Simulation summary

hexagonal Mn₂Ge [P6̄2m] / DFT-r2SCAN / highest magnetic moment on any atom 3.41 Bohr magnetons / magnetisation μ0M 1.73 T / unsigned degree of spin polarisation at EF 61 % / energy by which FM order is favored over the best competing order 57.6 meV per magnetic atom
tetragonal MoYO₄ [I4₁/a] / DFT-r2SCAN / highest magnetic moment on any atom 0.44 Bohr magnetons / magnetisation μ0M 0.00 T / energy by which FM order is favored over the best competing order -2 meV per magnetic atom
orthorhombic MnLiCl₄ [P2₁2₁2] / r²SCAN+U / highest magnetic moment on any atom 3.78 Bohr magnetons / magnetisation μ0M 0.36 T / energy by which FM order is favored over the best competing order 2.1 meV per magnetic atom
monoclinic FeMnKO₄ [Pc] / r²SCAN+U (remark: the magnetic order is undecided) / highest magnetic moment on any atom 3.96 Bohr magnetons / magnetisation μ0M 0.24 T / energy by which FM order is favored over the best competing order -28 meV per magnetic atom